Simulation summary

rutile VO2, Rh incorporated on the vanadium sublattice (Rh_V), 1 in 8; DFT (r2SCAN); N(E) within ~0.4 eV of E_F 0.339 states/eV per atom; degree of spin polarisation around E_F 95.34 %; total spin moment per cell 6 Bohr magnetons; largest atomic spin magnetic moment 1.019 Bohr magnetons
RhCu5 [R32], (10-10) surface, 6.4 Å film; DFT (r2SCAN); WF 4.53 eV
In2Al2BAs5 [No. 160], neutral In monovacancy (V_In) (site 1 of 2), 40-atom cell, from the pure elements; PET-OMat-S (machine-learned potential); E_form 1.69 eV
Mg2MnNi3 [No. 194]; HISS; N(E) within ~0.4 eV of E_F 0.317 states/eV per atom; degree of spin polarisation around E_F -24.15 %; largest atomic spin magnetic moment 4.019 Bohr magnetons
Sb2SSeI2 [No. 6], two-dimensional (2D) nanosheet, 3 layers; HISS+SOC; calculated smallest valence-to-conduction band gap at the same k-point 1.627 eV; directional harmonic mean hole mass ⟨1/m_h*⟩⁻¹ 0.974 m_e
WH [No. 164]; DFT (r2SCAN); lattice constant a 2.928 angstrom; length of lattice vector c 4.729 angstrom
NiGe2 (311) surface [No. 225], 8.5 Å film; DFT (r2SCAN); avg. NN distance r_NN 2.394 angstrom; film thickness t from the outermost nuclear positions 7.498 angstrom; minimum nearest-neighbour distance 2.319 angstrom
EuCl2 [No. 62], neutral interstitial Li atom (Li_i), 24-atom cell, Eu-rich; MACE-MPA-0 (machine-learned potential); E_form 0.19 eV
V4GeSiN2 [No. 187], Ga incorporated on the Ge sublattice (Ga_Ge), 1 in 4; DFT (r2SCAN); lattice constant a 2.943 angstrom; length of lattice vector c 12.06 angstrom; average distance from the impurity site to the 12 nearest atoms 2.798 angstrom; relative change in volume per atom -0.021 %
Ca2LaIn9 [P4/mmm], Mg substituting for Ca, 1 in 4; DFT (r2SCAN); lattice constant a 4.715 angstrom; length of lattice vector c 13.99 angstrom; average distance from the impurity site to the 12 nearest atoms 3.255 angstrom; relative change in volume per atom -0.694 %
W2Mo5 [No. 139]; r2SCAN+SOC; N(E) within ~0.4 eV of E_F 0.534 states/eV per atom
WTiO4 [P21], (001) surface, 15.2 Å film; DFT (PBEsol); surface energy per unit area 1.65 J m-2